DFT results

compound & symmetry & case & theory & remark & result \\
\hline
amorphous InGaZnO4 with 6.9 OH per nm² & - & C atom (in a molecule with no bond to the surface; bonded to 2 H and 2 C; one of 2 alike) of intact adsorbed Ru(EtCp)2, coverage 0.86 per nm² & PBEsol ΔSCF on r2SCAN+rVV10 geometries & not checked against measurements; one small patch, and a learned potential made the glass; the surface is metastable, as it has a lower form & core-level C 1s binding-energy shift (relative to C bonded to 2 H and 2 C in gaseous Ru(EtCp)2) -0.44 eV \\
gas-phase oxidative addition IrCp + SiH2Cl2 → IrH(SiHCl2)Cp & - & - & ωB97X-D3(BJ) & - & Hirshfeld charge on the Ir in the product -0.01 e \\
P* on Ni/Si-terminated NiSi(010) & - & axes b < a < c, 1.7 P atoms/nm², most stable site & RPBE on rescaled rev-vdW-DF2 geometries & the same calculation in rev-vdW-DF2 missed its lab check on pure metals & adsorption energy (P taken from gaseous PH3 minus 3/2 H2, negative if exothermic) -1.06 eV \\
CaAu4Cd2 & I4/mmm & r2SCAN structure & LAK & - & product ρλ of resistivity and mean free path (constant mean free path, along a) 15.4 ×10⁻¹⁶ Ω m²; product ρλ of resistivity and mean free path (constant mean free path, along c) 17.5 ×10⁻¹⁶ Ω m²; product ρλ of resistivity and mean free path (constant mean free path, from the conductivity's mean over directions) 16.1 ×10⁻¹⁶ Ω m² \\
ZnSe (zinc(II) selenide) & F$\bar{4}$3m, no. 216 & coherent twin boundary with (111) as the twin plane, rotation twin, 3% compression along the plane normal, enthalpy at that constant normal stress & HSE06 on r2SCAN geometries & not checked against measurements & fault energy 9.9 mJ/m² \\
amorphous In-Ga-Zn oxide (In:Ga:Zn = 1:3:6) & - & defect-free, quenched sample 2 & HSE06 ΔSCF on r2SCAN geometries & such values missed their lab check; a learned potential made the glass & change in the mean binding-energy difference O 1s less In 3d (relative to crystalline In2O3) 0.17 eV; change in the mean binding-energy difference O 1s less Ga 2p (relative to crystalline β-Ga2O3) -0.19 eV; change in the mean binding-energy difference O 1s less Zn 2p (relative to crystalline ZnO) -0.20 eV \\
elementary step CO$_2$* → CO* + O* on CO-precovered Ru(0001) (9.8 CO/nm²) & - & 1.02 nm² surface supercell & rev-vdW-DF2 & this method missed its lab check on clean surfaces' barriers; the barrier may be too high, as the path starts above the reactants' lowest state; any barrier to entering the layer is left out & energy of the transition state relative to the gas-phase reactant 0.24 eV \\
CH3CHC adsorbed on Ir(111) & - & - & RPBE//rev-vdW-DF2 & the same calculation in rev-vdW-DF2 missed its lab check & formation energy (against CH4(g) and H2(g)) 2.80 eV \\
methyl-terminated amorphous SiO$_2$ with residual OH (2.8 Si-CH$_3$ and 1.4 OH per nm²), a model of SiOCH & - & inhibitor layer of HCOOH (bound by HCOOH + OH* → CHO2* + H2O), 1.45 nm² surface unit cell & rev-vdW-DF2//r2SCAN+rVV10 & r2SCAN+rVV10 missed its lab check on layers' densities and losses; another form might fill its gaps; one patch of a glass that a learned potential made; the full layer is unfavourable at 200 °C and 100 Pa; the slab may have a lower form & reaction energy per added molecule (from 0.7 to 1.4 per nm²) 0.55 eV \\
Ni$_3$Sn & Pmmn, no. 59 & (011) surface on top, [100] current flow, single-crystal, purely diffuse surfaces, a the shorter of the a and b axes & r2SCAN + a Boltzmann size-effect model & not checked against measurements; its bulk resistivity comes from a calculation that missed its lab check & thin-film resistivity at 295 K (5 nm thick) 14.7 μΩ cm; thin-film resistivity at 295 K (10 nm thick) 10.9 μΩ cm; thin-film resistivity at 295 K (20 nm thick) 8.81 μΩ cm \\
AgCuO$_2$ & C2/m, no. 12 & r²SCAN geometry, b < c < a setting & r2SCAN with spin–orbit coupling + Boltzmann transport with a constant mean free path & not checked against measurements; its Fermi surface is small, so slight doping could change this greatly; it has a gap, or nearly one, in some functional, so may be no metal; the lattice has imaginary phonons at 295 K in one or more functionals & transverse orbital magnetoresistance Δρ/ρ (averaged over three axes, with field times mean free path at 100 T nm) 2.1 %; transverse orbital magnetoresistance Δρ/ρ (averaged over three axes, with field times mean free path at 1000 T nm) 100 %; longitudinal orbital magnetoresistance Δρ/ρ (averaged over three axes, with field times mean free path at 100 T nm) 0.60 %; longitudinal orbital magnetoresistance Δρ/ρ (averaged over three axes, with field times mean free path at 1000 T nm) 17 % \\
TS(WOF$_4$ + HCl → W(OH)ClF$_4$, gas-phase addition) & - & singlet-state reaction & ωB97X-D3(BJ) & - & magnitude of the imaginary frequency 1176 cm-1; total Hirshfeld charge on the first reactant's atoms -0.06 e \\
Li7Ge2 & Cmmm & r2SCAN structure, axes c < a < b & r2SCAN with spin–orbit coupling + Boltzmann transport with a constant mean free path & the same calculation in r2SCAN missed its lab check; so anisotropic that a polycrystal's value can lie far from the mean & apparent carrier density from the size of the mean Hall coefficient at 295 K 2.27 ×10²² cm⁻³; Hall mobility at 295 K per nm of mean free path 0.556 cm²/(V s) \\
LaRhSn & P$\bar{6}$2m, no. 189 & r2SCAN-optimized geometry & DFT-HSE06 & - & product ρλ of resistivity and mean free path (constant mean free path, along a) 21.6 ×10⁻¹⁶ Ω m²; product ρλ of resistivity and mean free path (constant mean free path, along c) 17.7 ×10⁻¹⁶ Ω m²; product ρλ of resistivity and mean free path (constant mean free path, from the conductivity's mean over directions) 20.1 ×10⁻¹⁶ Ω m² \\
the reaction NH3* → NH2* + H* on Ru/Si-terminated CsCl-type RuSi(110) & - & - & rev-vdW-DF2 & not checked against measurements & reaction energy (each species adsorbed separately) 0.46 eV \\
aqueous cleavage of the Si-Si bond of Si(SiH3)(PH2)(OH)-SiH3 (a cluster model of silicon with phosphorus) by OH⁻ & - & 3 additional explicit H₂O, etchant at 1 mol L⁻¹, associative reaction path & ωB97M-V/SMD//B3LYP-D4 & this method missed its lab check & Gibbs energy of the reactant complex relative to the separated reactants (25 °C) -17.7 kJ/mol; Gibbs energy of the first transition state relative to the separated reactants (Si-O forms, 25 °C) 40.4 kJ/mol; Gibbs energy of the first intermediate relative to the separated reactants (adduct, 25 °C) 0.3 kJ/mol; Gibbs energy of the second transition state relative to the separated reactants (Si-Si breaks, 25 °C) 18.3 kJ/mol; Gibbs energy of the second intermediate relative to the separated reactants (with the bond broken and a new group on the center, 25 °C) -5.9 kJ/mol; Gibbs energy of the third transition state relative to the separated reactants (H transfer, 25 °C) -0.4 kJ/mol \\